Relaxed structures from a DFT study of these cases:
- a 2-atom Ni cluster on bare rutile TiO2(110)
- a single Ni adatom on bare rutile TiO2(110)
- a 3-atom Ni cluster on bare rutile TiO2(110)
- a 4-atom Ni cluster on bare rutile TiO2(110)
- a 5-atom Ni cluster on bare rutile TiO2(110)
- a 6-atom Ni cluster on bare rutile TiO2(110)

They can include metastable forms and reference structures, such as a clean host or a free molecule. Learned potentials proposed many of the starting structures, and made any amorphous part.

A slab (H12Ni6O78Ti36, net moment 4 μB), relaxed in r2SCAN+rVV10 with the first 54 atoms held:
132
Lattice="10.9719 0 0 3.3121 10.4601 0 0 0 28.6" pbc="T T F"
H 0.693 0.504 2
H 3.074 2.247 2
H 5.455 3.991 2
H 7.836 5.734 2
H 10.216 7.477 2
H 12.597 9.221 2
H 6.2 1.511 2.433
O 2.484 1.582 2.391
O 4.865 3.325 2.391
H 8.581 3.255 2.433
H 10.962 4.998 2.433
O 7.245 5.068 2.391
H 2.371 6.741 2.433
O 9.626 6.812 2.391
H 4.751 8.485 2.433
O 12.007 8.555 2.391
H 7.132 10.228 2.433
O 3.415 10.298 2.391
O 6.676 0.872 3.001
O 9.057 2.615 3.001
O 11.438 4.358 3.001
O 2.846 6.102 3.001
O 5.227 7.845 3.001
O 7.608 9.588 3.001
Ti 0 0 4.27
Ti 5.486 0 4.27
O 9.032 0.152 4.27
O 4.321 1.591 4.27
Ti 2.381 1.743 4.27
Ti 7.867 1.743 4.27
O 11.413 1.895 4.27
O 6.701 3.335 4.27
Ti 4.761 3.487 4.27
Ti 10.247 3.487 4.27
O 2.821 3.639 4.27
O 9.082 5.078 4.27
Ti 1.656 5.23 4.27
Ti 7.142 5.23 4.27
O 5.202 5.382 4.27
O 11.463 6.822 4.27
Ti 4.037 6.973 4.27
Ti 9.523 6.973 4.27
O 7.583 7.125 4.27
O 2.871 8.565 4.27
Ti 6.417 8.717 4.27
Ti 11.903 8.717 4.27
O 9.964 8.869 4.27
O 5.252 10.308 4.27
O 6.676 0.872 5.538
O 9.057 2.615 5.538
O 11.438 4.358 5.538
O 2.846 6.102 5.538
O 5.227 7.845 5.538
O 7.608 9.588 5.538
O 2.396 1.731 6.305
O 4.771 3.47 6.297
O 7.168 5.222 6.283
O 9.57 6.979 6.297
O 11.912 8.694 6.308
O 3.328 10.446 6.3
Ti 1.192 0.819 7.444
Ti 6.017 4.341 7.424
O 8.635 0.709 7.545
O 4.737 1.032 7.543
O 11.017 2.436 7.539
Ti 3.6 2.582 7.464
O 7.123 2.774 7.538
O 2.433 4.18 7.533
O 4.815 5.929 7.526
Ti 8.428 6.128 7.459
O 7.187 7.681 7.547
Ti 13.066 9.514 7.492
Ti 6.709 0.851 7.63
Ti 9.095 2.597 7.639
O 9.512 4.505 7.559
Ti 2.881 6.073 7.628
O 11.896 6.244 7.589
Ti 5.254 7.818 7.639
Ti 10.752 7.827 7.625
O 3.304 7.992 7.558
O 9.564 9.428 7.576
O 5.667 9.742 7.55
Ti 11.467 4.335 7.667
Ti 7.625 9.573 7.668
O 4.768 3.474 8.847
O 7.123 5.202 8.8
O 9.51 6.947 8.803
O 11.958 8.738 8.834
O 0.034 0.008 8.851
O 2.4 1.741 8.859
O 6.674 0.915 9.517
O 9.085 2.6 9.532
O 11.497 4.277 9.537
O 2.915 6.049 9.519
O 5.25 7.839 9.532
O 7.575 9.632 9.535
Ti 0.035 0.003 10.638
Ti 2.4 1.736 10.645
Ti 4.769 3.47 10.632
Ti 7.126 5.196 10.581
O 11.456 6.767 10.698
O 9.932 8.847 10.703
Ti 9.441 6.89 10.767
Ti 11.862 8.662 10.832
Ti 5.555 0.061 10.895
Ti 7.951 1.83 10.942
O 8.987 5.017 10.854
Ti 1.758 5.246 10.894
Ti 4.166 6.996 10.944
O 7.521 7.022 10.863
O 9.144 0.197 10.977
O 4.321 1.614 11.019
O 11.496 1.886 11.026
O 6.657 3.332 10.981
Ti 10.316 3.501 11.012
O 2.866 3.601 11.026
O 5.21 5.309 10.99
O 2.971 8.627 10.972
Ti 6.474 8.746 11.011
O 5.292 10.359 11.019
O 6.821 0.757 12.079
O 9.088 2.645 12.083
O 11.367 4.56 12.097
O 2.802 6.245 12.08
O 5.286 7.838 12.084
O 7.801 9.43 12.097
Ni 10.931 6.462 12.625
Ni 9.483 8.44 12.627
Ni 13.082 8.006 12.722
Ni 11.604 10.024 12.723
Ni 11.289 8.242 14.111
Ni 9.472 6.911 14.312

A slab (H12Ni6O78Ti36, net moment 2 μB), relaxed in PBEsol with the first 54 atoms held:
132
Lattice="10.9719 0 0 3.3121 10.4601 0 0 0 28.6" pbc="T T F"
H 0.693 0.504 2
H 3.074 2.247 2
H 5.455 3.991 2
H 7.836 5.734 2
H 10.216 7.477 2
H 12.597 9.221 2
H 6.2 1.511 2.433
O 2.484 1.582 2.391
O 4.865 3.325 2.391
H 8.581 3.255 2.433
H 10.962 4.998 2.433
O 7.245 5.068 2.391
H 2.371 6.741 2.433
O 9.626 6.812 2.391
H 4.751 8.485 2.433
O 12.007 8.555 2.391
H 7.132 10.228 2.433
O 3.415 10.298 2.391
O 6.676 0.872 3.001
O 9.057 2.615 3.001
O 11.438 4.358 3.001
O 2.846 6.102 3.001
O 5.227 7.845 3.001
O 7.608 9.588 3.001
Ti 0 0 4.27
Ti 5.486 0 4.27
O 9.032 0.152 4.27
O 4.321 1.591 4.27
Ti 2.381 1.743 4.27
Ti 7.867 1.743 4.27
O 11.413 1.895 4.27
O 6.701 3.335 4.27
Ti 4.761 3.487 4.27
Ti 10.247 3.487 4.27
O 2.821 3.639 4.27
O 9.082 5.078 4.27
Ti 1.656 5.23 4.27
Ti 7.142 5.23 4.27
O 5.202 5.382 4.27
O 11.463 6.822 4.27
Ti 4.037 6.973 4.27
Ti 9.523 6.973 4.27
O 7.583 7.125 4.27
O 2.871 8.565 4.27
Ti 6.417 8.717 4.27
Ti 11.903 8.717 4.27
O 9.964 8.869 4.27
O 5.252 10.308 4.27
O 6.676 0.872 5.538
O 9.057 2.615 5.538
O 11.438 4.358 5.538
O 2.846 6.102 5.538
O 5.227 7.845 5.538
O 7.608 9.588 5.538
O 0.061 0.021 6.298
O 2.361 1.705 6.299
O 4.794 3.487 6.288
O 7.161 5.223 6.308
O 9.541 6.966 6.308
O 11.91 8.697 6.288
Ti 3.516 2.572 7.429
Ti 13.17 9.641 7.428
O 8.621 0.707 7.533
O 4.752 1.008 7.536
O 2.428 4.207 7.534
Ti 5.958 4.304 7.461
O 9.502 4.516 7.545
O 4.809 5.933 7.546
Ti 8.356 6.089 7.456
O 7.19 7.673 7.537
Ti 10.781 7.837 7.461
O 3.308 7.986 7.536
O 9.569 9.417 7.545
Ti 6.689 0.855 7.649
O 11.011 2.456 7.599
O 7.112 2.765 7.551
Ti 2.869 6.093 7.649
O 11.893 6.267 7.551
Ti 5.235 7.817 7.588
Ti 7.642 9.581 7.587
O 5.685 9.73 7.598
Ti 1.218 0.853 7.685
Ti 9.075 2.608 7.67
Ti 11.45 4.348 7.67
O 2.48 1.797 8.785
O 4.796 3.491 8.832
O 11.903 8.695 8.832
O 14.218 10.393 8.784
O 7.167 5.227 8.854
O 9.532 6.959 8.854
O 8.998 2.65 9.53
O 11.433 4.434 9.53
O 5.256 7.757 9.543
O 7.695 9.543 9.542
O 6.681 0.862 9.553
O 2.866 6.103 9.553
O 11.413 1.908 10.469
O 5.284 10.278 10.484
Ti 4.775 3.508 10.622
Ti 7.184 5.225 10.642
Ti 9.528 6.941 10.642
Ti 11.893 8.72 10.622
Ti 6.418 8.729 10.698
Ti 0.052 0.035 10.778
Ti 2.345 1.714 10.778
Ti 10.299 3.431 10.931
O 8.972 0.083 10.955
O 4.415 1.678 11.015
Ti 7.82 1.757 10.965
O 6.726 3.39 11.02
O 2.919 3.685 10.955
O 9.083 5.09 11.01
Ti 12.642 5.288 10.964
O 5.283 5.361 11.015
O 11.415 6.824 11.02
Ti 4.058 6.894 11
O 7.614 7.096 10.995
O 2.773 8.511 11.015
O 9.972 8.794 11.015
Ti 8.881 10.425 11
O 6.703 0.866 12.098
O 9.189 2.468 12.1
O 11.55 4.198 12.1
O 2.856 6.084 12.099
O 5.136 7.902 12.194
O 7.594 9.701 12.193
Ni 10.02 0.828 12.672
Ni 3.549 1.031 12.658
Ni 1.892 2.911 12.672
Ni 3.651 9.141 12.657
Ni 5.927 9.4 12.981
Ni 1.255 0.798 13.128

A slab (H12Ni6O78Ti36, net moment 2 μB), relaxed in rev-vdW-DF2 with the first 54 atoms held:
132
Lattice="10.9719 0 0 3.3121 10.4601 0 0 0 28.6" pbc="T T F"
H 0.693 0.504 2
H 3.074 2.247 2
H 5.455 3.991 2
H 7.836 5.734 2
H 10.216 7.477 2
H 12.597 9.221 2
H 6.2 1.511 2.433
O 2.484 1.582 2.391
O 4.865 3.325 2.391
H 8.581 3.255 2.433
H 10.962 4.998 2.433
O 7.245 5.068 2.391
H 2.371 6.741 2.433
O 9.626 6.812 2.391
H 4.751 8.485 2.433
O 12.007 8.555 2.391
H 7.132 10.228 2.433
O 3.415 10.298 2.391
O 6.676 0.872 3.001
O 9.057 2.615 3.001
O 11.438 4.358 3.001
O 2.846 6.102 3.001
O 5.227 7.845 3.001
O 7.608 9.588 3.001
Ti 0 0 4.27
Ti 5.486 0 4.27
O 9.032 0.152 4.27
O 4.321 1.591 4.27
Ti 2.381 1.743 4.27
Ti 7.867 1.743 4.27
O 11.413 1.895 4.27
O 6.701 3.335 4.27
Ti 4.761 3.487 4.27
Ti 10.247 3.487 4.27
O 2.821 3.639 4.27
O 9.082 5.078 4.27
Ti 1.656 5.23 4.27
Ti 7.142 5.23 4.27
O 5.202 5.382 4.27
O 11.463 6.822 4.27
Ti 4.037 6.973 4.27
Ti 9.523 6.973 4.27
O 7.583 7.125 4.27
O 2.871 8.565 4.27
Ti 6.417 8.717 4.27
Ti 11.903 8.717 4.27
O 9.964 8.869 4.27
O 5.252 10.308 4.27
O 6.676 0.872 5.538
O 9.057 2.615 5.538
O 11.438 4.358 5.538
O 2.846 6.102 5.538
O 5.227 7.845 5.538
O 7.608 9.588 5.538
O 0.05 0.023 6.317
O 2.362 1.716 6.318
O 4.78 3.489 6.298
O 7.157 5.23 6.316
O 9.534 6.97 6.316
O 11.913 8.712 6.298
O 4.745 1.012 7.547
Ti 3.505 2.57 7.473
Ti 5.94 4.32 7.466
Ti 8.353 6.093 7.482
Ti 10.771 7.858 7.465
O 3.307 7.993 7.547
Ti 13.174 9.651 7.474
O 8.616 0.708 7.575
O 11.009 2.458 7.622
O 7.114 2.77 7.554
O 2.428 4.212 7.576
O 9.498 4.521 7.554
O 4.804 5.933 7.571
O 11.887 6.266 7.554
O 7.187 7.676 7.56
Ti 5.232 7.83 7.614
O 9.57 9.421 7.571
Ti 7.631 9.587 7.613
O 5.683 9.731 7.612
Ti 1.205 0.869 7.716
Ti 6.681 0.872 7.672
Ti 9.065 2.616 7.695
Ti 11.445 4.359 7.694
Ti 2.855 6.106 7.672
O 2.469 1.783 8.839
O 14.235 10.399 8.839
O 4.819 3.474 8.856
O 7.165 5.231 8.887
O 9.528 6.961 8.886
O 11.914 8.666 8.855
O 6.645 0.894 9.585
O 8.993 2.682 9.563
O 11.405 4.448 9.563
O 2.846 6.147 9.586
O 5.241 7.777 9.578
O 7.679 9.562 9.577
O 11.398 1.93 10.562
Ti 4.765 3.511 10.65
Ti 11.892 8.73 10.649
O 5.265 10.301 10.595
Ti 7.17 5.243 10.682
Ti 9.515 6.96 10.682
Ti 6.393 8.763 10.754
O 8.954 0.1 10.869
Ti 10.978 0.068 10.887
Ti 2.328 1.762 10.883
O 2.907 3.707 10.88
Ti 7.812 1.769 10.997
Ti 10.276 3.464 10.978
Ti 12.633 5.301 10.998
O 5.265 5.369 11.047
Ti 4.049 6.91 11.047
O 7.602 7.112 11.041
O 9.971 8.814 11.046
Ti 8.869 10.438 11.044
O 4.397 1.692 11.103
O 6.728 3.403 11.072
O 9.075 5.101 11.077
O 11.402 6.825 11.072
O 2.765 8.534 11.108
O 6.715 0.86 12.151
O 9.194 2.443 12.157
O 11.572 4.186 12.157
O 2.857 6.072 12.152
O 5.137 7.909 12.248
O 7.588 9.701 12.247
Ni 3.563 1.055 12.78
Ni 3.626 9.143 12.784
Ni 10.034 0.867 12.873
Ni 1.868 2.915 12.861
Ni 5.937 9.388 13.109
Ni 1.261 0.8 13.283

A slab (H12Ni6O78Ti36, net moment 4 μB), relaxed in PBEsol with the first 54 atoms held:
132
Lattice="10.9719 0 0 3.3121 10.4601 0 0 0 28.6" pbc="T T F"
H 0.693 0.504 2
H 3.074 2.247 2
H 5.455 3.991 2
H 7.836 5.734 2
H 10.216 7.477 2
H 12.597 9.221 2
H 6.2 1.511 2.433
O 2.484 1.582 2.391
O 4.865 3.325 2.391
H 8.581 3.255 2.433
H 10.962 4.998 2.433
O 7.245 5.068 2.391
H 2.371 6.741 2.433
O 9.626 6.812 2.391
H 4.751 8.485 2.433
O 12.007 8.555 2.391
H 7.132 10.228 2.433
O 3.415 10.298 2.391
O 6.676 0.872 3.001
O 9.057 2.615 3.001
O 11.438 4.358 3.001
O 2.846 6.102 3.001
O 5.227 7.845 3.001
O 7.608 9.588 3.001
Ti 0 0 4.27
Ti 5.486 0 4.27
O 9.032 0.152 4.27
O 4.321 1.591 4.27
Ti 2.381 1.743 4.27
Ti 7.867 1.743 4.27
O 11.413 1.895 4.27
O 6.701 3.335 4.27
Ti 4.761 3.487 4.27
Ti 10.247 3.487 4.27
O 2.821 3.639 4.27
O 9.082 5.078 4.27
Ti 1.656 5.23 4.27
Ti 7.142 5.23 4.27
O 5.202 5.382 4.27
O 11.463 6.822 4.27
Ti 4.037 6.973 4.27
Ti 9.523 6.973 4.27
O 7.583 7.125 4.27
O 2.871 8.565 4.27
Ti 6.417 8.717 4.27
Ti 11.903 8.717 4.27
O 9.964 8.869 4.27
O 5.252 10.308 4.27
O 6.676 0.872 5.538
O 9.057 2.615 5.538
O 11.438 4.358 5.538
O 2.846 6.102 5.538
O 5.227 7.845 5.538
O 7.608 9.588 5.538
O 2.401 1.73 6.287
O 4.793 3.484 6.302
O 7.165 5.22 6.31
O 9.547 6.963 6.301
O 11.941 8.716 6.307
O 3.308 10.428 6.299
Ti 3.579 2.577 7.426
Ti 8.393 6.104 7.449
Ti 1.158 0.807 7.455
O 4.742 1.027 7.544
O 11.013 2.448 7.548
O 7.12 2.773 7.546
O 2.43 4.182 7.534
Ti 5.989 4.341 7.469
O 4.813 5.923 7.536
O 7.198 7.673 7.543
Ti 10.798 7.867 7.486
O 8.633 0.709 7.582
Ti 6.691 0.85 7.639
O 9.509 4.518 7.552
Ti 2.867 6.073 7.639
O 11.89 6.243 7.562
O 3.303 7.988 7.594
O 9.562 9.422 7.551
Ti 13.116 9.56 7.607
O 5.679 9.732 7.56
Ti 9.075 2.602 7.668
Ti 11.457 4.338 7.653
Ti 5.255 7.817 7.668
Ti 7.623 9.566 7.653
O 0.05 0.019 8.799
O 2.428 1.764 8.802
O 11.878 8.68 8.825
O 4.786 3.488 8.854
O 7.153 5.221 8.864
O 9.517 6.952 8.85
O 6.652 0.892 9.525
O 9.032 2.676 9.538
O 11.451 4.334 9.538
O 2.888 6.032 9.526
O 5.307 7.762 9.539
O 7.62 9.566 9.538
Ti 2.441 1.763 10.582
Ti 4.786 3.482 10.638
Ti 9.516 6.943 10.64
Ti 0.133 0.072 10.735
O 9.083 0.188 10.664
Ti 7.154 5.215 10.651
O 2.945 8.569 10.66
Ti 11.996 8.76 10.79
Ti 7.793 1.706 10.902
O 11.546 1.928 10.866
Ti 4.003 6.882 10.902
O 5.348 10.392 10.858
O 4.351 1.641 10.992
O 6.692 3.348 11.036
Ti 10.206 3.446 11.005
O 2.902 3.619 10.998
O 9.027 5.057 11.033
Ti 12.569 5.129 10.966
O 5.236 5.336 11.042
O 11.379 6.75 10.971
O 7.571 7.046 11.038
Ti 6.391 8.656 11.005
O 9.895 8.777 10.975
Ti 8.708 10.402 10.966
O 6.758 0.704 12.094
O 9.187 2.357 12.097
O 11.432 4.3 12.087
O 2.734 6.198 12.094
O 5.044 8.016 12.096
O 7.573 9.57 12.086
Ni 9.54 0.442 12.572
Ni 3.326 8.928 12.569
Ni 12.224 7.397 12.662
Ni 10.767 9.389 12.664
Ni 12.528 9.148 14.1
Ni 0.042 0.003 14.247

A slab (H12Ni6O78Ti36, net moment 4 μB), relaxed in rev-vdW-DF2 with the first 54 atoms held:
132
Lattice="10.9719 0 0 3.3121 10.4601 0 0 0 28.6" pbc="T T F"
H 0.693 0.504 2
H 3.074 2.247 2
H 5.455 3.991 2
H 7.836 5.734 2
H 10.216 7.477 2
H 12.597 9.221 2
H 6.2 1.511 2.433
O 2.484 1.582 2.391
O 4.865 3.325 2.391
H 8.581 3.255 2.433
H 10.962 4.998 2.433
O 7.245 5.068 2.391
H 2.371 6.741 2.433
O 9.626 6.812 2.391
H 4.751 8.485 2.433
O 12.007 8.555 2.391
H 7.132 10.228 2.433
O 3.415 10.298 2.391
O 6.676 0.872 3.001
O 9.057 2.615 3.001
O 11.438 4.358 3.001
O 2.846 6.102 3.001
O 5.227 7.845 3.001
O 7.608 9.588 3.001
Ti 0 0 4.27
Ti 5.486 0 4.27
O 9.032 0.152 4.27
O 4.321 1.591 4.27
Ti 2.381 1.743 4.27
Ti 7.867 1.743 4.27
O 11.413 1.895 4.27
O 6.701 3.335 4.27
Ti 4.761 3.487 4.27
Ti 10.247 3.487 4.27
O 2.821 3.639 4.27
O 9.082 5.078 4.27
Ti 1.656 5.23 4.27
Ti 7.142 5.23 4.27
O 5.202 5.382 4.27
O 11.463 6.822 4.27
Ti 4.037 6.973 4.27
Ti 9.523 6.973 4.27
O 7.583 7.125 4.27
O 2.871 8.565 4.27
Ti 6.417 8.717 4.27
Ti 11.903 8.717 4.27
O 9.964 8.869 4.27
O 5.252 10.308 4.27
O 6.676 0.872 5.538
O 9.057 2.615 5.538
O 11.438 4.358 5.538
O 2.846 6.102 5.538
O 5.227 7.845 5.538
O 7.608 9.588 5.538
O 2.397 1.727 6.301
O 4.792 3.482 6.315
O 7.165 5.219 6.322
O 9.549 6.965 6.316
O 11.938 8.716 6.325
O 3.307 10.429 6.316
Ti 3.563 2.593 7.446
Ti 1.145 0.819 7.48
Ti 5.973 4.361 7.488
Ti 8.384 6.119 7.467
Ti 10.789 7.883 7.514
O 8.632 0.709 7.602
O 4.74 1.027 7.566
O 11.014 2.447 7.572
O 7.12 2.774 7.568
O 2.431 4.182 7.554
O 9.507 4.518 7.573
O 4.813 5.922 7.557
O 11.888 6.245 7.582
O 7.197 7.672 7.563
O 3.302 7.988 7.612
O 9.562 9.422 7.571
Ti 13.1 9.579 7.637
O 5.678 9.733 7.583
Ti 6.68 0.867 7.66
Ti 9.065 2.615 7.698
Ti 11.45 4.345 7.682
Ti 2.856 6.091 7.66
Ti 5.247 7.832 7.697
Ti 7.62 9.576 7.683
O 0.043 0.016 8.842
O 2.428 1.763 8.838
O 4.785 3.488 8.888
O 7.151 5.221 8.898
O 9.515 6.952 8.884
O 11.879 8.683 8.871
O 6.651 0.894 9.561
O 9.036 2.67 9.577
O 11.45 4.34 9.574
O 2.888 6.033 9.56
O 5.3 7.77 9.576
O 7.623 9.566 9.574
Ti 2.435 1.759 10.624
O 9.078 0.184 10.746
Ti 4.786 3.482 10.68
Ti 7.154 5.216 10.692
Ti 9.519 6.946 10.681
O 2.939 8.567 10.743
Ti 0.121 0.064 10.792
Ti 7.791 1.706 10.949
O 11.537 1.927 10.911
Ti 4.001 6.882 10.948
Ti 11.982 8.75 10.86
O 5.344 10.385 10.904
O 4.349 1.639 11.04
O 2.898 3.619 11.044
Ti 12.574 5.127 11.014
O 11.386 6.755 11.022
O 9.901 8.783 11.026
Ti 8.708 10.408 11.015
O 6.693 3.349 11.084
Ti 10.205 3.449 11.064
O 9.032 5.061 11.08
O 5.236 5.338 11.087
O 7.575 7.051 11.084
Ti 6.393 8.655 11.063
O 2.739 6.193 12.15
O 6.753 0.71 12.151
O 9.169 2.381 12.163
O 11.436 4.301 12.152
O 5.06 7.993 12.162
O 7.573 9.575 12.152
Ni 9.574 0.467 12.689
Ni 3.359 8.956 12.687
Ni 12.22 7.401 12.777
Ni 10.769 9.384 12.779
Ni 12.539 9.156 14.236
Ni 0.073 0.027 14.395
